At the TPSS level, tetragonal CdSnSe2 (space group P4mm, tetragonal) (in the CdSnS2 lattice) shows an electronic DOS in a window of about ±0.2 eV centered on the Fermi energy of 0.310 states/eV per atom. According to PBEsol, hexagonal MgGa2SiO6 (space group P-6m2, hexagonal) (at a pressure of 1.5 GPa) has a volume of 10 A^3/atom. At the rev-vdW-DF2 level, monoclinic ordered WTaS0.5Te3.5 (space group Cm, monoclinic) shows a calculated energy band gap of 0.0 eV. According to MS2, monoclinic Li6NBr3 (space group C2/m, monoclinic) (remark: doubtful: it includes the strain energy of another functional's geometry) has a ΔE_f of -1.2 eV atom⁻¹.